First-principles data

1. Mg4Sn3SiN8 (space group R3m): r²SCAN ΔH_mix relative to MgSnN2 (R3m) and MgSiN2 (R3m) 14.81 meV atom⁻¹